Simulation summary

germanium, vanadium in an interstitial position, at the measured lattice, charge +1, spin 2, about Td symmetry, nucleus: V with 10 Ge at 2.57 to 2.87 Å, part of the defect and with the most spin; r2SCAN on HSE06 geometries (remark: transition-metal guests' couplings missed their lab check; a mean over unlike nuclei or directions; the orbital term is left out, and may be large); A$_{iso}$(⁵¹V): -20.5 MHz; axial anisotropy (A$_∥$ − A$_{iso}$)/2 of the ⁵¹V hyperfine tensor: 0.00 MHz
anatase titania, vanadium dopant on a titanium site, charge +2, spin 1/2, about C1 symmetry, nucleus: V with 6 O at 1.69 to 2.09 Å, part of the defect, 2.09 Å from the atom with the most spin; DD-PBE0 on HSE06 geometries (remark: transition-metal guests' couplings missed their lab check; a lower, rearranged state exists); A$_{iso}$(⁵¹V): -14.5 MHz; axial anisotropy (A$_∥$ − A$_{iso}$)/2 of the ⁵¹V hyperfine tensor: 1.40 MHz